Computed values

| formula | space group | system | functional | remark | result | experiment |
|---|---|---|---|---|---|---|
| orthorhombic ordered Ge0.5Si0.5O2 | #65 | (1 0 0) face, 15.3 Å film | rSCAN | doubtful: it includes the strain energy of another functional's geometry | surface energy 1.40 J/m2 | - |
| InAlN2 | I-42d | (110) surface, 10.0 Å film | DFT (r2SCAN) | - | electron affinity 4.10 eV | - |
| orthorhombic germanium monosulfide | - | nanosheet, 2 layers | DFT (LDA) | doubtful | mean electron effective mass 0.39 m_e | - |
| trigonal MgZn2O3 | #156 | (11-20) face, 4.9 Å film | PBE+D3(BJ) | - | ionization energy 5.65 eV | - |
| orthorhombic Cs2PdPt2Se4 | #69 | (1 1 0) face, 5.7 Å film | HSE06@PBE | doubtful: the cells may differ in a second way, such as a distortion that only some of them made, so their differences needn't come from the stated change | theoretical smallest direct gap 1.052 eV | - |
| monoclinic InGaAlSb3 | #8 | (0 1 0) face, 6.6 Å film | DFT (PBEsol) | - | surface energy 0.52 J/m2 | - |
| LiHgP | R3m | neutral Li vacancy, under +3% of biaxial strain in the (111) plane, 24-atom cell, from the pure elements | DFT (PBE) | doubtful | formation energy 1.56 eV | - |
| rutile TiO2 | P42/mnm | (001) surface, 7.4 Å film | DFT (PBEsol) | - | electron affinity 4.14 eV | TiO2 (rutile, P42/mnm): electron affinity 3.9 eV (approximate) |